Computed values

C1 Cr1 Ti1 (P-62m) was studied in GGA-PBEsol, where its unit-cell parameter a equals 5.839 Å and its length of lattice vector c equals 3.005 Å.